Simulation summary

Q: What does HSE06 on r²SCAN geometries give for a Zn atom (neighbours O at 1.95, 1.95 and 1.97 Å; H at 1.61 Å; nearest metal Ga at 2.89 Å; 1.61 Å from the defect) at interstitial H (charge -1; as H on metal; nearest metals Zn at 1.6 Å, Ga at 1.7 Å, Ga at 3.0 Å, Ga at 3.1 Å and Ga at 3.6 Å) in amorphous Ga-Zn oxide (Ga:Zn = 5:1) (remark: such values missed their lab check; a learned potential made the glass; usually not the lowest form at this charge)?
A: The ⁶⁷Zn quadrupolar coupling constant C_Q is -14.5 MHz and the η_Q is 0.81.

Q: What does r²SCAN+rVV10 give for the reaction HCl(g) → HCl(surface, split or whole) on initially clean α-MoO₃(010) surface after adsorption of 3.1 HCl molecules per nm² (1.29 nm² cell) (remark: not checked against measurements; a rebuilt layer, which a real surface needn't reach; the slab may be too thin)?
A: The mean ΔE_rxn from zero up to this coverage is -0.35 eV and the avg. reaction energy, initial coverage 1.5 nm⁻², final coverage as stated is -0.47 eV.

Q: What does harmonic transition-state theory on r²SCAN+rVV10//rev-vdW-DF2 give for the fragmentation of adsorbed CH₃N(CH₃)CH₂CH₂NCH into CH₃N(CH₃)CH₂CH₂N and CH adspecies on Al-terminated Ni₂Al₃(101̄1) (remark: the same calculation in rev-vdW-DF2 missed its lab check on barriers)?
A: The log10 of the forward rate coefficient in s⁻¹ at 200 °C is -0.7, the log10 of the forward rate coefficient in s⁻¹ at 300 °C is 1.8, the log10 of the forward rate coefficient in s⁻¹ at 400 °C is 3.5 and the log10 of the backward rate constant in site⁻¹ s⁻¹ at 300 °C and unit coverages is -13.3.

Q: What does binary-encounter-Bethe (BEB) theory on G0W0 levels//ωB97X-D3(BJ) give for gaseous TiCp(NMe2)3 (name: (cyclopentadienyl)tris(dimethylamido)titanium) (remark: not checked against measurements)?
A: The electron-impact ionization rate constant (Maxwellian EEDF, T_e = 2 eV) is 2.1e-15 m³/s, the electron-impact ionization rate constant (Maxwellian EEDF, T_e = 3 eV) is 1.3e-14 m³/s, the electron-impact ionization rate constant (Maxwellian EEDF, T_e = 5 eV) is 7e-14 m³/s and the electron-impact ionization rate constant (Maxwellian EEDF, T_e = 10 eV) is 3.3e-13 m³/s.

Task: estimate the LAK on r²SCAN geometries result for an In atom (bonded to 5 O and 1 H; to 6 O without the defect; 2.26 Å from the defect) at an O vacancy holding two H (charge 0; as two H on metals; the missing O was bonded to 4 In; nearest metals In at 2.1 Å, In at 2.3 Å, In at 2.4 Å, In at 2.8 Å and Zn at 3.7 Å) in amorphous ternary oxide containing indium and zinc in a mole ratio of 2 to 1 (remark: such values missed their lab check, which had only other elements; a learned potential made the glass).
Answer: ¹¹⁵In C_Q -151 MHz

Task: estimate the DFT (PBEsol) result for 5-atom Sb cluster on the Rh(111) surface (lowest form found, unreacted with the surface) (remark: the same calculation in r2SCAN+rVV10 missed its lab check).
Answer: energy per atom to break the cluster up completely into isolated adatoms on the surface -0.05 eV, detachment energy of one atom to an isolated adatom -0.12 eV, cluster binding energy per atom with respect to atoms in vacuum (> 0 if bound) 4.95 eV and reaction energy for dissociation into adsorbed fragments of 3 and 2 atoms -0.26 eV

Q: What does hybrid DFT (HSE06) give for the N_O–La_Zr complex in HZO [Pc, #7] (polar orthorhombic phase, Hf and Zr in alternate (001) planes, charge +1, spin 1/2, on the O site with 2 Hf and 2 Zr at a mean 2.19 Å, about C1 symmetry, nucleus: O with 2 Hf at 2.15 to 2.36 Å and 2 Zr at 2.20 to 2.36 Å, 2.54 Å from the atom with the most spin)?
A: The oxygen-17 hyperfine interaction tensor eigenvalue closest to zero is -9.61 MHz, the oxygen-17 hyperfine interaction tensor eigenvalue with the middle absolute value is -9.66 MHz, the largest-magnitude principal value of the ¹⁷O hyperfine tensor is -31.2 MHz and the core contribution to the ¹⁷O Fermi contact term is 5.72 MHz.

Q: What does DFT (PBEsol) give for an individual Al atom on the (110) surface of V?
A: The d_min(adatom–V) at the saddle point of the lowest-energy hopping path is 2.49 Å, the saddle-point height over the outermost atom of the clean surface, lowest-energy hopping path is 1.94 Å, the Bader charge at the saddle point for the most favorable hop is 0.02 e and the adatom spin moment magnitude (Hirshfeld) at the lowest-barrier hopping saddle point is 0.00 μ_B.

Q: What does LAK with a full core hole on r²SCAN geometries give for an O atom (neighbours Ga at 1.82 Å (which has 4 O), Zn at 1.94 Å (4 O), In at 2.13 Å (5 O)) in a-In–Ga–Zn–O with cation ratio In:Ga:Zn = 2:3:1 (defect-free, quenched sample 5, 1 eV broadening, energy scale calibrated to ZnO's measured peak) (remark: such values missed their lab check; a learned potential made the glass)?
A: The E_onset (O K-edge, σ = 0.25 Mb) is 532.05 eV, the normalized first moment of the O K-edge XAS spectrum over 528–548 eV is 538.40 eV, the 1st peak energy in O K-XANES (of 3 peaks) is 533.4 eV, the hν at the 2nd of 3 O K-edge absorption maxima is 536.8 eV and the energy position of peak 3 of 3 in the O K-edge absorption spectrum is 542.4 eV.

Task: estimate the ωB97M-V/SMD//B3LYP-D4 result for the aqueous oxidation of the Si-Si bond of Si(OH)F-Si on an edge of a ten-atom cage cut from silicon and capped with H, as on a (100) face (a cluster model of silicon) by H2O2 with HF (3 further explicit waters, etchant at 1 mol/L, its parts already together, multistep oxidation) (remark: this method missed its lab check).
Answer: relative electronic energy of the pre-reactive complex (separated reactants set to zero) -30.1 kJ/mol, E_elec rel. to isolated reactants (TS1, Si-O formation/H transfer) -9.3 kJ/mol, E_el(adduct intermediate) − E_el(separated reactants) -23.7 kJ/mol, electronic energy of the second transition state relative to the separated reactants, Si-O forms, Si-Si breaks, O-O breaks and H transfer 7.4 kJ/mol and ΔE_elec of the product complex vs. separated reactants -560.6 kJ/mol

Q: What does HSE06-D3(BJ)//r²SCAN+rVV10 give for the reaction 2 Sb (top layer) → Sb2(g) + a dimer vacancy (desorption of a group V dimer) at the two atoms of one dimer (bare Sb and bare Sb) on clean Sb-terminated Si(001)-(2×1) (2.36 nm² cell) (remark: not checked against measurements; for the first to leave a perfect terrace)?
A: The ΔE_rxn (separated products) is 5.84 eV.

Task: estimate the r²SCAN on HSE06 geometries result for Re on Ga's site in wurtzite GaN [P63mc] (charge +2, spin 1, about C3v symmetry, nucleus: N with 1 Re at 1.92 Å and 3 Ga at 2.02 to 2.04 Å, 1.92 Å from the atom with the most spin, mean of 3 alike).
Answer: C_Q(¹⁴N) 0.34 MHz and ∫(ρ↑ − ρ↓) dV over the atom's Voronoi cell 0.090 electrons

Q: What does r²SCAN molecular dynamics give for one impact of a neutral 15 eV Ar atom on surface-chlorinated monoclinic HfO₂(1̄11), Cl coverage 2.3 terminal + 6.9 bridging per nm² (incident along the normal, aimed at a point 0.1 Å from the highest atom, which is Cl, on a line that passes 0.07 Å from Cl 2.1 Å above the top and 0.70 Å from Hf 0.2 Å below the top, slab at 0 K) (remark: not checked against measurements; the total energy wasn't well conserved; one trajectory, not a mean)?
A: The kinetic energy E_k of Ar after scattering from the surface is 0.70 eV and the energy ratio E_1/E_0 of the scattered Ar projectile is 4.7 %.

Q: What does a mean-field microkinetic model on RPBE//rev-vdW-DF2 (worse than guessing on published processes) give for thermal ALD of MoSi2 on Mo/Si-terminated tetragonal MoSi2(110) from Mo((CH3)3CN)2(N(CH3)2)2, then Si2H6 (doses: 10 Pa for 2 s then 100 Pa for 10 s, with 5 s purges) (remark: this model missed its lab check; growth from the precursor alone may be false; the model has no sink for the precursor's carbon, so any that stays limits growth; saturation is unsure, as dense layers rebuild the surface; no growth of MoSi2; that may be false, as this functional puts deposition too far uphill)?
A: The net growth per cycle (GPC) of Mo at 400 °C is 0.00 atoms/nm² and the net growth per cycle (GPC) of Si at 400 °C is 0.00 atoms/nm².

Task: estimate the RPBE on r²SCAN geometries result for V on Ti's site in TiB2 [P6/mmm] (rich limits set by the pure elements or spontaneous vacancies, ignoring other compounds) (remark: not checked against measurements; may not be converged with the cell's size).
Answer: solution energy of V under Ti-rich conditions, relative to bulk V 0.97 eV and solution energy of V under B-rich conditions, relative to bulk V -2.13 eV

Q: What does transition-state theory on r²SCAN+rVV10 give for the reaction Zn(C2H5)2(g) → ZnC2H5* + C2H5* (dissociative adsorption; ZnC2H5 goes to the As atom and C2H5 to the In atom) at a threefold atom at the trench's edge and the dimer atom that it bears (bare In and bare As) on clean (001) surface of InAs in the β2(2×4) structure (2.96 nm² cell) (remark: this method missed its lab check on barriers)?
A: The base-10 logarithm of the rate constant (s⁻¹) at 400 °C, with the adsorbed state as the initial state is 9.1, the base-10 logarithm of the rate constant (s⁻¹) at 550 °C, with the adsorbed state as the initial state is 9.6 and the base-10 logarithm of the rate constant (s⁻¹) at 700 °C, with the adsorbed state as the initial state is 10.0.

Q: What does DFT (r2SCAN) give for (Zn, Ti)-codoped w-AlN with Zn on 8.33% and Ti on 8.33% of cation sites ((0001) film at +2% biaxial strain, one quasi-random Al40Zn4Ti4N48 cell, uniform polarization reversal through the layered hexagonal structure) (remark: the same calculation in r2SCAN+rVV10 missed its lab check; real films switch at far lower fields)?
A: The theoretical intrinsic coercivity from the steepest slope of the polarization-reversal path, forward is 23.6 MV/cm and the backward intrinsic coercive field (maximum-slope estimate from the switching path) is 22.9 MV/cm.

Q: What does HSE06 on r²SCAN+rVV10 geometries give for o-Hf₀.₅Zr₀.₅O₂ (Pca2_1) anion-codoped with N (1.56% of the anion sites) and F (1.56% of the anion sites) (stress-free, one quasi-random Hf16Zr16O62NF cell, uniform polarization reversal with oxygen crossing the cation planes, through Pbcm)?
A: The calculated bandgap energy (at the transition state) is 5.25 eV.

Q: What does r²SCAN+rVV10//rev-vdW-DF2 give for the splitting of surface-bound Hf(CH₃O)(CH₃) into surface-bound Hf(CH₃) and CH₃O on the Si-terminated (210) face of HfSi (b shortest, a longest) (remark: this method puts whole depositions too far uphill)?
A: The ΔE_rxn (species adsorbed separately) is 1.18 eV.

Q: What does r²SCAN+rVV10 give for the band of the Si-O stretch of OH bonded to Hf and Si (mixed with the torsion of OH bonded to Si; 2 modes per cell) at the reacting site before the step Hf-O-H* + SiCl4 → Hf-O-SiCl3* + HCl (earlier: HfCl4 binds at O-H and loses Cl as HCl, then H2O replaces the grafted group's Cl with OH, releasing HCl (three times)) on (101) surface of α-cristobalite SiO₂ with 4.9 Q³ silanols/nm² (1.6 nm² cell) (remark: not checked against measurements)?
A: The IR intensity per cell with the field normal to the surface is 35 km/mol.

Task: estimate the DFT (r2SCAN) result for a Ga atom (bonded to 4 O; 3.46 Å from the defect) at an O vacancy (charge +2; the missing O was bonded to 3 In and 1 Zn; nearest metals In at 2.2 Å, In at 2.4 Å, In at 2.4 Å, Zn at 2.9 Å and Ga at 3.5 Å) in a-In–Ga–Zn–O with cation ratio In:Ga:Zn = 2:1:1 (remark: such values missed their lab check; a learned potential made the glass; includes a lasting rearrangement of the glass).
Answer: ⁷¹Ga quadrupole coupling constant (C_Q) 18.4 MHz and η_Q 0.54

Q: What does r²SCAN-D4//ωB97X-D3(BJ) give for the gas-phase dissociative ionization e⁻ + Zr(tBu)(OMe)3 → Zr(OMe)3⁺ + tBu + 2 e⁻ (remark: not checked against measurements)?
A: The thermodynamic energy threshold E_thr at 0 K is 8.19 eV.

Task: estimate the r²SCAN+rVV10 result for ZrO₂:Ce in the polar orthorhombic phase at 12.5% cation substitution, the dopants filling adjacent (100) cation planes in turn (stress-free, Zr28Ce4O64 cell).
Answer: direction-averaged clamped-strain static permittivity 27.7, static k value along the long a-axis at fixed strain 23.2, ε_b at fixed strain (static) 28.9 and polar-axis (c) static dielectric constant, strain-clamped 30.9

Task: estimate the optB88-vdW//rev-vdW-DF2 result for cyclo[C(CCH2)CHCHCHCH] adsorbed on Ni-terminated δ-Ni2Si(100) (axes b < a < c) precovered with 15.3 Si per nm² (1.05 nm² cell) (remark: the same calculation in rev-vdW-DF2 missed its lab check on clean surfaces; the surface itself rearranges).
Answer: E_ads (negative if bound) -2.32 eV and shift in adsorption energy vs. the clean surface (positive if weaker) 0.48 eV

Task: estimate the HSE06 on r²SCAN geometries result for an O atom (bonded to 1 In, 1 Ga and 1 Zn; 3.14 Å from the defect) at an O vacancy (charge +2; the missing O was bonded to 3 Ga; nearest metals Ga at 1.6 Å, Ga at 2.1 Å, Ga at 2.7 Å, Ga at 2.7 Å and In at 3.2 Å) in amorphous InGaZnO₄ quenched at 3 K/ps (remark: such values missed their lab check; a learned potential made the glass; includes a lasting rearrangement of the glass).
Answer: ¹⁷O quadrupolar coupling constant C_Q 5.67 MHz

Q: What does harmonic transition-state theory on RPBE//rev-vdW-DF2 give for the reaction PtCl2(CO)2* → PtCl2(CO)* + CO* on Si-terminated PtSi(011) (axes b < a < c) precovered with 5.7 Cl per nm² (1.58 nm² cell) (remark: the saddle has no imaginary mode on a rigid slab; the surface itself rearranges; the layer rearranges into a higher form than its reference, and a lower one may exist; may be too fast, as any rise to the separated fragments isn't counted; the reactant is unbound in this method, so this means little)?
A: The log10 of the forward rate coefficient in s⁻¹ at 200 °C is -21.3, the log10 of the forward rate coefficient in s⁻¹ at 300 °C is -15.5 and the log10 of the forward rate coefficient in s⁻¹ at 400 °C is -11.5.

Task: estimate the LC-ωPBE-D3(BJ)/SMD//B3LYP-D4 result for the aqueous cleavage of the Si-O bond of Si(OSiH3)(OH)F-OSiH3 (a cluster model of SiO2) by HF with HCl (3 further explicit waters, etchant at 1 mol/L, its parts already together, associative path) (remark: this method missed its lab check; in ωB97M-V/SMD it lies below a neighboring minimum, so is no barrier from that side).
Answer: ΔG of TS2 vs. separated reactants (H transfer, 25 °C) 40.4 kJ/mol

Task: estimate the RPBE result for Zn at the coincidence interface of Cu(001) with TiN(001) (one solute atom per 0.83 nm², matched at 13:9 surface cells, rotated by 33.7°, TiN strained by 1.5% and 1.5%) (remark: the same calculation in r2SCAN missed its lab check; an idealized interface, with no sites tried inside the TiN).
Answer: Rice-Wang ΔW_sep per solute, solute retained on the cleaved TiN surface (< 0 embrittling) 1.11 eV

Task: estimate the r²SCAN+rVV10 result for the band of the antisymmetric C-H stretch of CH3 bonded to C (4 modes per cell) at the reacting site after the step Ru(dmbd)(CO)3 → Ru(dmbd)(CO)2* + CO* (dmbd = 2,3-dimethylbutadiene) on adsorbate-free Mo(110) (1.1 nm² cell) (remark: the product may have lower forms).
Answer: mean bond length ⟨r⟩ of the stretching bonds 1.093 Å and Cartesian force constant of the bonded pair projected onto the bond axis 29.8 eV/Å²

Task: estimate the G0W0@ωB97X-D3(BJ)//ωB97X-D3(BJ) result for gaseous VCp2 (name: bis(cyclopentadienyl)vanadium) (remark: not checked against measurements).
Answer: ionisation energy of occupied level 7, counted from the highest, degenerate levels grouped 12.5 eV, ionisation energy of occupied level 8, counted from the highest, degenerate levels grouped 13.0 eV, ionisation energy of occupied level 9, counted from the highest, degenerate levels grouped 13.5 eV, ionisation energy of occupied level 10, counted from the highest, degenerate levels grouped 13.7 eV, ionisation energy of occupied level 11, counted from the highest, degenerate levels grouped 17.4 eV and ionisation energy of occupied level 12, counted from the highest, degenerate levels grouped 17.8 eV

Q: What does DFT (r2SCAN) give for an O atom (bonded to 2 Ga and 1 Zn; 2.90 Å from the defect) at an O vacancy (charge 0; the missing O was bonded to 2 Ga and 1 Zn; nearest metals Ga at 1.5 Å, Ga at 1.5 Å, Zn at 2.0 Å, Ga at 2.9 Å and Zn at 3.5 Å) in a-In–Ga–Zn–O with cation ratio In:Ga:Zn = 1:3:2 (remark: such values missed their lab check; a learned potential made the glass)?
A: The ¹⁷O quadrupolar coupling constant C_Q is 5.54 MHz and the η_Q is 0.62.

Q: What does r²SCAN+rVV10 give for the etch step (*AsH)(*Br)2GaBr → the surface without it + GaBr3(g) (GaBr3 leaving; once the site has reacted with 3 HBr) on adsorbate-free In₀.₅Ga₀.₅As(110) (1.46 nm² cell) (remark: not checked against measurements; the alloy is an ordered stand-in)?
A: The ΔE_rxn (to separated products) is 1.71 eV.